DFT results

1. CoNi3Si8 (Pm-3m), neutral Si-on-Ni antisite, 24-atom cell: DFT (PBE) mean radial displacement of the defect's first coordination shell (positive outward) 0.083 Å, largest displacement of a host atom 0.083 Å
2. trigonal TaWS3Te (P3m1): rev-vdW-DF2 a 3.336 Å, lattice parameter c 12.59 Å
3. orthorhombic ordered Si0.5Ge0.5O2 (Cmmm), (100) facet, 9.2 Å slab: PW91 (remark: doubtful: it includes the strain energy of another functional's geometry) surface energy 1.13 J/m^2
4. double perovskite Ba2CoWO6, Cu-for-Co substitution (CuCo), site fraction 1/4: DFT (PBEsol) (remark: doubtful) DOS near E_F (about ±0.4 eV) 0.337 states/eV per atom, spin polarization near E_F -72.82 %
5. monoclinic CuGaI2Br2 (C2/m): PBE+D3(BJ) (remark: doubtful: the cell and its end members may not have kept one structure) energy of mixing ΔE_mix (reference states: CuGaBr4 and CuGaI4, both in space group C2/m) 2.767 meV per atom
6. tetragonal zirconium oxysulfide, (100) facet, 10.7 Å slab: PBE0 calculated electronic band gap 3.11 eV
7. B20 NiSi (P213): rev-vdW-DF2 DOS near E_F (about ±0.4 eV) 0.354 states/eV per atom
8. HfWN2 (P-6m2), (11-20) surface, 8.8 Å film: DFT (PBEsol) DOS near E_F (about ±0.2 eV) 0.456 states/eV per atom